Within DFT (LDA), orthorhombic Si (Cmcm) (remark: doubtful: the k-mesh, or the interpolation on it, may be too coarse) is found to have a density of states N(E) averaged over approximately E_F ± 0.4 eV of 0.371 states/eV per atom.
Within DFT (PBEsol), tetragonal CuLaOS (P4/nmm) is found to have a lowest zone-centre optic mode frequency (negative when imaginary) of 69.58 cm-1.
Within DFT (PBEsol), rhombohedral ordered Ga2Sb0.5P2As0.5 (R3m) (cell parameters taken from Ga4AlP4As) is found to have a density of states N(E) averaged over approximately E_F ± 0.2 eV of 0.310 states/eV per atom.
In the lab, unstrained O2Si (quartz, P3121) shows a band gap of 9.0 eV (approximate). alpha-quartz O2Si (biaxial ε_∥ = +1%, (0001) plane) was studied in HSE06@PBE, where its computed band gap equals 7.62 eV.
Within DFT (r2SCAN), a sheet of HfS2 is found to have an electron effective mass of 0.46 m0.
tetragonal ordered Ag3OCl0.5I0.5 (P4/mmm) was studied in MACE-MPA-0 (machine-learned potential), where its C44 equals 7.63 GPa.
A two-dimensional (2D) nanosheet of ordered Cd0.5Zn0.5Cl2 was studied in PET-OMat-S (machine-learned potential), where its mean in-plane stiffness (2D Young's modulus) equals 26.34 N/m.
A two-dimensional (2D) nanosheet of GeIn6SSe4 was studied in hybrid DFT (HSE06) (remark: doubtful: this k-mesh is coarse for a metal), where its electron work function equals 4.28 eV.
α-SnO (P4/nmm) (+1% biaxial strain in the (001) plane) was studied in rVV10, where its strain energy equals 1.733 meV/atom and its average in-plane normal stress (+ tensile, − compressive) equals 1.483 GPa.
Within PET-OMat-S (machine-learned potential), monoclinic Co2Cu2Ni3 (Cm) is found to have a lowest zone-centre optic mode frequency (negative when imaginary) of 124.3 cm-1.
triclinic ordered BaHf0.75Zr0.25S3 (P-1) (under uniaxial strain of -3% in the [001] direction) was studied in DFT (PBEsol), where its electron effective mass equals 0.29 m0.
Within DFT (PBE), tetragonal As2O9PbSb2 (I4/mmm) (under 2.5 GPa) is found to have a cell volume per atom of 15.0 Å3/atom.